Computed values

| Formula | System | Theory | Remark | Result |
|---|---|---|---|---|
| self-trapped hole center in the peroxide configuration (q = +2) in a low-density (5.53 g/cm³) a-InGaZnO₄ model | mean over sites at the top of the valence band | DD-PBE0 | a learned potential made the glass; not checked against measurements, and a related check on crystals missed | (2+/0) thermodynamic transition level below the conduction band edge 2.27 eV; (2+/0) thermodynamic transition level above the valence band edge 1.36 eV |
| interstitial O₂ molecule in 5:1:6 amorphous In-Ga-Zn oxide (ratio In:Ga:Zn) | at a site beside a void where it rests at charge 0 as a triplet O2 molecule, with O bonded to Zn at 2.33 Å, and O bonded to In at 2.56 Å | DD-PBE0 | a learned potential made the glass; not checked against measurements, and a related check on crystals missed; one site in one model | (0/2-) thermodynamic transition level below the conduction band edge 0.83 eV |
| amorphous indium gallium zinc oxide (In:Ga:Zn = 3:2:1 in atomic ratio) with interstitial oxygen | at a site where it rests at charge 0 as a peroxide ion, with O bonded to In at 2.13 Å, In at 2.27 Å, and O bonded to In at 2.23 Å, In at 2.25 Å, In at 2.34 Å | DD-PBE0 | a learned potential made the glass; not checked against measurements, and a related check on crystals missed; one site in one model | (0/2-) thermodynamic transition level below the conduction band edge 1.37 eV; (0/2-) thermodynamic transition level above the valence band edge 1.96 eV |
| fluorine-on-oxygen substitutional defect in amorphous indium-gallium-zinc oxide (In:Ga:Zn molar ratio of 1:3:2) | at an O site originally bonded to Ga at 1.82 Å, Ga at 1.83 Å, Zn at 1.99 Å | HISS | a learned potential made the glass; not checked against measurements; one site in one model; the ion has left its site, so it's more like an interstitial near a neutral vacancy | (+/-) thermodynamic transition level below the conduction band edge 0.06 eV |
| self-trapped-hole peroxide center with net charge +2 in amorphous In-Ga mixed oxide ([In]:[Ga] = 2:1) | mean over sites at the top of the valence band | HSE06 | a learned potential made the glass; not checked against measurements, and a related check on crystals missed | (2+/0) thermodynamic transition level below the conduction band edge 1.28 eV; (2+/0) thermodynamic transition level above the valence band edge 1.16 eV |
| interstitial O₂ molecule in 2:1:1 amorphous In-Ga-Zn oxide (ratio In:Ga:Zn) | at a site beside a void where it rests at charge 0 as a triplet O2 molecule, with O bonded to no metal, and O bonded to Zn at 2.49 Å | HSE06 (relaxed in HSE06) | a learned potential made the glass; not checked against measurements, and a related check on crystals missed; one site in one model; includes a lasting rearrangement of the glass | (0/2-) thermodynamic transition level below the conduction band edge 0.42 eV; (-/2-) thermodynamic transition level below the conduction band edge 0.41 eV |
| Nb_B in free-standing monolayer h-BN | - | r2SCAN+rVV10 | the conduction band edge is a weakly bound state; such values missed their lab check | (2+/+) thermodynamic transition level below the conduction band edge 6.88 eV; (+/0) thermodynamic transition level below the conduction band edge 3.78 eV; (0/-) thermodynamic transition level below the conduction band edge 1.05 eV |
| N_O in amorphous In-Zn oxide (In:Zn = 1:3) | at an O site originally bonded to Zn at 1.97 Å, Zn at 1.99 Å, Zn at 2.06 Å, In at 2.22 Å | DD-PBE0 | a learned potential made the glass; not checked against measurements, and a related check on crystals missed; one site in one model | (+/-) thermodynamic transition level below the conduction band edge 1.06 eV; (+/-) thermodynamic transition level above the valence band edge 1.79 eV |
| N_O in amorphous In-Ga oxide (In:Ga = 1:5) | at an O site originally bonded to Ga at 1.89 Å, Ga at 1.93 Å, Ga at 2.06 Å, Ga at 2.28 Å | r2SCAN | a learned potential made the glass; not checked against measurements, and a related check on crystals missed; the RPA puts such levels lower in energy; one site in one model; includes a lasting rearrangement of the glass | (+/-) thermodynamic transition level below the conduction band edge 1.23 eV |
| oxygen vacancy in amorphous In–Zn–O (In:Zn = 5:1) | 174-atom sample no. 1 | HSE06 | a learned potential made the glass; not checked against measurements; the RPA puts such levels lower in energy | trap depth below EC of the (+2/0) level, with the energetically preferred site taken for each charge -0.42 eV |
| O_i defect in amorphous In-Ga oxide, cation ratio In:Ga = 3:1 | at a site where it rests at charge 0 as a peroxide ion, with O bonded to In at 2.12 Å, In at 2.24 Å, and O bonded to In at 2.20 Å, In at 2.28 Å | HSE06 | a learned potential made the glass; not checked against measurements, and a related check on crystals missed; a single hole may be bound too weakly; one site in one model | (0/-) thermodynamic transition level below the conduction band edge 0.10 eV; (-/2-) thermodynamic transition level below the conduction band edge 0.86 eV; (0/-) thermodynamic transition level above the valence band edge 2.15 eV; (-/2-) thermodynamic transition level above the valence band edge 1.39 eV |
| nitrogen-on-oxygen substitutional defect in amorphous indium-gallium-zinc oxide (In:Ga:Zn molar ratio of 1:1:2) | at an O site originally bonded to Zn at 1.96 Å, Zn at 1.97 Å, Zn at 2.12 Å, In at 2.17 Å | HSE06 | a learned potential made the glass; not checked against measurements, and a related check on crystals missed; the RPA puts such levels lower in energy; one site in one model | (+/-) thermodynamic transition level below the conduction band edge 1.21 eV |
| Cl on O's site in amorphous In-Zn oxide (In:Zn = 1:1) | at an O site originally bonded to In at 2.08 Å, In at 2.12 Å, In at 2.15 Å | HISS | a learned potential made the glass; not checked against measurements; one site in one model; may include the glass's own relaxation; includes a lasting rearrangement of the glass | (+/-) thermodynamic transition level below the conduction band edge -0.33 eV |
| N on O's site in amorphous In2O3 | at an O site originally bonded to In at 2.12 Å, In at 2.12 Å, In at 2.18 Å, In at 2.25 Å | HSE06 (relaxed in HSE06) | a learned potential made the glass; not checked against measurements, and a related check on crystals missed; one site in one model | (+/0) thermodynamic transition level below the conduction band edge 0.25 eV; (0/-) thermodynamic transition level below the conduction band edge 1.09 eV; (+/-) thermodynamic transition level above the valence band edge 1.47 eV; (+/0) thermodynamic transition level above the valence band edge 1.89 eV; (0/-) thermodynamic transition level above the valence band edge 1.05 eV |
| amorphous indium gallium zinc oxide (In:Ga:Zn = 2:1:2 in atomic ratio) with interstitial oxygen | at a site where it rests at charge 0 as a peroxide ion, with O bonded to Ga at 1.88 Å, Zn at 2.01 Å, and O bonded to In at 2.12 Å, Zn at 2.16 Å, In at 2.50 Å | HSE06 (relaxed in HSE06) | a learned potential made the glass; not checked against measurements, and a related check on crystals missed; the RPA puts such levels lower in energy; one site in one model | (0/2-) thermodynamic transition level below the conduction band edge 0.85 eV |
| N_O in a-Ga₂O₃ | at an O site originally bonded to Ga at 1.83 Å, Ga at 1.93 Å, Ga at 1.95 Å | DD-PBE0 | a learned potential made the glass; not checked against measurements, and a related check on crystals missed; one site in one model | (+/-) thermodynamic transition level below the conduction band edge 2.17 eV; (+/-) thermodynamic transition level above the valence band edge 2.79 eV |
| nitrogen-on-oxygen substitutional defect in amorphous indium-gallium-zinc oxide (In:Ga:Zn molar ratio of 2:2:1) | at an O site originally bonded to In at 2.04 Å, In at 2.06 Å, In at 2.07 Å | r2SCAN | a learned potential made the glass; not checked against measurements, and a related check on crystals missed; a single hole may be bound too weakly; one site in one model | (+/0) thermodynamic transition level below the conduction band edge 1.07 eV; (0/-) thermodynamic transition level below the conduction band edge 0.81 eV; (+/0) thermodynamic transition level above the valence band edge 0.24 eV; (0/-) thermodynamic transition level above the valence band edge 0.49 eV |
| nitrogen-on-oxygen substitutional defect in amorphous indium-gallium-zinc oxide (In:Ga:Zn molar ratio of 1:2:1) | at an O site originally bonded to Ga at 1.84 Å, Ga at 1.87 Å, Zn at 2.33 Å | HISS | a learned potential made the glass; not checked against measurements, and a related check on crystals missed; a single hole may be bound too weakly; one site in one model | (+/0) thermodynamic transition level below the conduction band edge 1.71 eV; (0/-) thermodynamic transition level below the conduction band edge 0.84 eV; (+/0) thermodynamic transition level above the valence band edge 2.04 eV; (0/-) thermodynamic transition level above the valence band edge 2.90 eV |
| interstitial O in amorphous In-Ga-Zn oxide (In:Ga:Zn = 1:3:6) | at a site where it rests at charge 0 as a peroxide ion, with O bonded to Zn at 2.04 Å, In at 2.27 Å, Zn at 2.34 Å, and O bonded to Zn at 1.99 Å, Zn at 2.12 Å | HSE06 (relaxed in HSE06) | a learned potential made the glass; not checked against measurements, and a related check on crystals missed; one site in one model | (0/-) thermodynamic transition level below the conduction band edge 0.92 eV; (-/2-) thermodynamic transition level below the conduction band edge 1.27 eV; (0/2-) thermodynamic transition level above the valence band edge 1.49 eV; (0/-) thermodynamic transition level above the valence band edge 1.66 eV; (-/2-) thermodynamic transition level above the valence band edge 1.31 eV |
| nitrogen-on-oxygen substitutional defect in amorphous indium-gallium-zinc oxide (In:Ga:Zn molar ratio of 2:1:3) | at an O site originally bonded to In at 2.05 Å, Zn at 2.16 Å, In at 2.28 Å, In at 2.29 Å | DD-PBE0 | a learned potential made the glass; not checked against measurements, and a related check on crystals missed; one site in one model | (+/-) thermodynamic transition level below the conduction band edge 0.84 eV; (+/-) thermodynamic transition level above the valence band edge 2.06 eV |
| nitrogen-on-oxygen substitutional defect in amorphous indium-gallium-zinc oxide (In:Ga:Zn molar ratio of 1:1:4) | at an O site originally bonded to Ga at 1.82 Å, Zn at 1.90 Å, Zn at 1.94 Å | HSE06 | a learned potential made the glass; not checked against measurements, and a related check on crystals missed; the RPA puts such levels lower in energy; one site in one model | (+/-) thermodynamic transition level below the conduction band edge 0.71 eV |
| self-trapped-hole peroxide center with net charge +2 in amorphous Ga-Zn mixed oxide ([Ga]:[Zn] = 1:2) | on atoms within a few Å of an O site at the top of the valence band, originally bonded to Zn at 1.81 Å, Zn at 1.89 Å, Zn at 1.89 Å | HSE06 | a learned potential made the glass; not checked against measurements, and a related check on crystals missed; one site in one model | (2+/0) thermodynamic transition level below the conduction band edge 2.02 eV; (2+/0) thermodynamic transition level above the valence band edge 0.78 eV |
| F_O in amorphous In-Zn oxide (In:Zn = 2:1) | at an O site originally bonded to Zn at 1.90 Å, In at 2.05 Å, In at 2.08 Å | HSE06 (relaxed in HSE06) | a learned potential made the glass; not checked against measurements; one site in one model; the ion has left its site, so it's more like an interstitial near a neutral vacancy; includes a lasting rearrangement of the glass | (+/-) thermodynamic transition level below the conduction band edge -0.85 eV |
| amorphous indium gallium zinc oxide (In:Ga:Zn = 3:1:1 in atomic ratio) with interstitial hydrogen | mean over sites | r2SCAN | a learned potential made the glass; not checked against measurements; the RPA puts such levels lower in energy | (+1/-1) transition level below the conduction band minimum (only hydride configurations counted for charge -1) -1.29 eV |